amorphous InGaZnO4 (cooled at 270 K/ps), O atom (bonded to 3 In and 1 Zn; 2.93 Å from the defect) at an O vacancy (charge 0; the missing O was bonded to 1 In, 1 Ga and 1 Zn; nearest metals Ga at 1.6 Å, In at 2.4 Å, Zn at 2.5 Å, Zn at 2.8 Å and In at 3.0 Å)
functional: DFT-r2SCAN
remark: not checked against measurements; a learned potential made the glass; it may ionize in a larger cell; with the core hole its sign may differ
initial-state O 1s binding-energy shift (relative to its element's mean in the defect-free film): 0.13 eV
initial-state O 1s binding-energy shift (relative to the same atom without the defect): 0.12 eV